First-principles data

compound & space group & case & experimental value & theory & remark & onset of the high-absorption region (α ≥ 10/μm) [eV] & 589 nm reflectivity [%] & index of refraction at 589 nm & k at 589 nm & index of refraction at 193 nm & k at 193 nm \\
\hline
orthorhombic K2Au2ZrTe4 & C222 & - & - & PBEsol & - & 1.425 & 38.34 & 3.319 & 1.696 & 1.707 & 1.880 \\
orthorhombic B6NP5 & Pmm2 & under biaxial strain of -3% in the (001) plane & - & TASK & - & 3.803 & 25.34 & 3.027 & 0.012 & 4.323 & 1.720 \\
monoclinic Mo3WO12 & Cm & - & - & HSE06 & - & 4.121 & 17.35 & 2.428 & 0.000 & 2.120 & 1.669 \\
orthorhombic Cs2CaMgAg2S4 & C222 & - & - & HSE06 & - & 4.231 & 12.03 & 2.062 & 0.000 & 1.947 & 1.304 \\
La2PbTiO6 & R3 & - & - & HSE06 & - & 3.838 & 14.11 & 2.204 & 0.000 & 2.412 & 1.002 \\
trigonal RbNiO6I & P312 & at 1.5 GPa & - & DD-RSH-CAM & - & 4.885 & 10.41 & 1.952 & 0.000 & 1.353 & 0.935 \\
cubic K2LiAlH6 & Fm-3m & - & - & LAK & - & 5.853 & 8.688 & 1.836 & 0.000 & 2.936 & 1.427 \\
rhombohedral Mg2LaTaO6 & R-3 & at 2.5 GPa & - & r2SCAN & - & 4.997 & 12.05 & 2.063 & 0.000 & 2.177 & 1.042 \\
Ca3Sn2GeF18 & R32 & on the lattice of Sr3Sn2GeF18 & - & GW (G0W0 from r2SCAN) & - & 10.64 & 1.912 & 1.321 & 0.000 & 1.363 & 0.000 \\
Mg2Ta2O7 & C2/m & - & - & HSE06 & - & 6.091 & 8.926 & 1.852 & 0.000 & 2.535 & 0.457 \\
tetragonal LuScCu2O2Se2 & P4mm & [110] axis strained uniaxially by -4.5% & - & mBJ & - & 2.529 & 25.54 & 3.043 & 0.001 & 2.626 & 1.830 \\
LaScAl2O6 & P-3m1 & +1% uniaxial strain along [11-20] & - & PBEsol & - & 4.232 & 13.31 & 2.149 & 0.000 & 2.469 & 1.041 \\
monoclinic Al3GaO4 & C2 & biaxially strained by +2% in the (001) plane, cell otherwise fixed & - & HSE12 & - & 4.066 & 11.01 & 1.993 & 0.000 & 1.861 & 0.819 \\
rhombohedral CaReF6 & R-3 & [0001] axis strained uniaxially by -2.4% & - & r2SCAN & doubtful: it relaxed to a cell whose proportions differ from the given one's by over 8% & 6.548 & 4.472 & 1.536 & 0.000 & 2.076 & 0.043 \\
TlYbF3 & Pm-3m & - & - & DD-PBE0 & - & 7.138 & 5.924 & 1.643 & 0.000 & 1.926 & 0.000 \\
monoclinic LaAlSe2 & Cm & at 6 GPa & - & HSE06 & - & 1.551 & 36.84 & 3.909 & 0.811 & 2.499 & 2.168 \\
cubic Kr (krypton) & Im-3m & - & Kr (solid, Fm-3m): refractive index = 1.367 (at 589 nm, 67 K) & HSE06+D3 & - & 9.199 & 2.248 & 1.353 & 0.000 & 1.430 & 0.000 \\
CsKSF6 & P312 & on the lattice of CsKSeF6 & - & r2SCAN & - & 4.343 & 5.265 & 1.596 & 0.000 & 1.503 & 0.004 \\
rhombohedral Ag3HfF7 & R3m & - & - & HSE06 & - & 4.456 & 6.331 & 1.672 & 0.000 & 1.750 & 0.117 \\
rhombohedral In3Al2As5 & R3m & - & - & HSE06 & - & 2.521 & 31.31 & 3.521 & 0.250 & 1.566 & 2.701 \\
zircon scandium orthovanadate & - & - & - & r2SCANh & - & 4.768 & 14.59 & 2.236 & 0.000 & 2.568 & 1.011 \\
monoclinic Mg8Si3GeO16 & Pm & - & - & mTASK & - & 7.689 & 4.395 & 1.530 & 0.000 & 1.649 & 0.000 \\
monoclinic PtSi2O4 & P21/c & - & - & CAM-B3LYP & - & 5.736 & 11.24 & 2.009 & 0.000 & 2.356 & 0.156 \\
orthorhombic PbB2O4 (lead metaborate) & Cccm & - & - & DD-r2SCANH & - & 5.250 & 9.111 & 1.865 & 0.000 & 2.177 & 0.354 \\
tetragonal HgBe4S5 & I-4 & - & - & r2SCAN & - & 3.813 & 19.04 & 2.548 & 0.000 & 3.634 & 1.354 \\
La2MoO6 & I-42m & at 12 GPa & - & r2SCANh & - & 5.298 & 12.57 & 2.099 & 0.000 & 2.103 & 0.689 \\
Ga2AlB2N5 & Imm2 & +3.6% shear strain between [010] and [001] & - & HSE06 & - & 5.536 & 13.87 & 2.187 & 0.000 & 2.688 & 0.364 \\
tetragonal ZnLuAlSe4 & I-4 & at 1 GPa & - & PBEsol & - & 2.735 & 30.36 & 3.455 & 0.019 & 1.759 & 2.043 \\
orthorhombic BeMg2SeTe2 & Imm2 & under biaxial strain of -1.2% in the (010) plane & - & r2SCAN & - & 4.077 & 18.85 & 2.535 & 0.001 & 2.020 & 2.427 \\
tetragonal NaHO & P4/nmm & - & NaHO (orthorhombic, Cmcm): refractive index = 1.47 (at 589 nm, middle principal value) & LC-ωPBE & - & 11.04 & 2.148 & 1.343 & 0.000 & 1.383 & 0.000 \\
monoclinic Pb3Be3S2Se4 & Cm & [010] axis strained by +1.5%, remaining dimensions unchanged & - & r2SCAN & - & 2.426 & 28.63 & 3.280 & 0.254 & 1.770 & 1.912 \\
cubic Rb3CoH6 & Fm-3m & under biaxial strain of +2.4% in the (111) plane & - & PBEsol & - & 3.724 & 12.25 & 2.077 & 0.004 & 1.336 & 0.793 \\